DFT results

[HSE06 on r2SCAN geometries] a-InGaZnO₄, O atom (bonded to 1 Ga and 2 Zn; to 1 In, 1 Ga and 2 Zn without the defect; 3.34 Å from the defect) at an O vacancy holding one H (charge +1; as H on metal; the missing O was bonded to 2 Ga and 1 Zn; nearest metals Zn at 2.2 Å, Ga at 2.2 Å, Ga at 2.4 Å, Zn at 2.8 Å and Ga at 3.2 Å) (remark: such values missed their lab check; a learned potential made the glass): quadrupole coupling C_Q of ¹⁷O = 5.51 MHz